Computed values

Sb in place of one Ti atom 1.3 Å below the Si-terminated C49-TiSi2(021) surface, axes a < c < b, Sb relaxes off the site
functional: rev-vdW-DF2
remark: the real surface would probably be partly covered by its own adatoms
height of Sb above the clean surface's top atoms: 0.88 Å
displacement of Sb from the lattice site: 2.18 Å
distance from Sb to the nearest Si: 2.65 Å
Bader charge of Sb: 0.12 e
largest displacement of a host atom: 0.26 Å